DFT results

tetragonal NbWC2 in P4/mmm, (110) surface plane, 4.4 Å film by DFT-PBE => theoretical band gap 0.00 eV
orthorhombic Pt3SiGe in Cmcm by RPBE => theoretical band gap 0.00 eV
monoclinic Cd6S4TeSe in Cm by hybrid DFT (HSE06) => theoretical band gap 0.00 eV
hexagonal Ni2SbTe2 in P63/mmc, (11-20) surface plane, 3.9 Å film by DFT-PBEsol => theoretical band gap 0.00 eV
D023 HfAl3, (100) surface plane, 5.9 Å film by DFT (LDA) => theoretical band gap 0.00 eV; vs expt.: bulk HfAl3 (I4/mmm): band gap 0 eV (metallic, no gap)
monoclinic OsSbSe in P21/c by HSEsol => theoretical band gap 1.83 eV
hexagonal AuZn in P63/mmc by PW91 => theoretical band gap 0.00 eV; vs expt.: AuZn (CsCl type, Pm-3m): band gap 0 eV (a metal, no gap)
bct In, (100) surface plane, 11.5 Å film by DFT (r2SCAN) => theoretical band gap 0.00 eV; vs expt.: bulk In (I4/mmm): band gap 0 eV (a metal, no gap)
α-TiCl3 in R-3 by DFT (LDA) => theoretical band gap 0.00 eV
dhcp Ag, (0001) surface plane, 7.0 Å film by PW91 => theoretical band gap 0.00 eV; vs expt.: bulk Ag (Fm-3m): band gap 0 eV (a metal, no gap)
rhombohedral Al2TeSe in R3m, freestanding sheet, 2 layers by vdW-DF-cx => theoretical band gap 1.42 eV
SnBiSbTe4 in R3m, sheet, 2 layers by r2SCAN+rVV10 => theoretical band gap 0.57 eV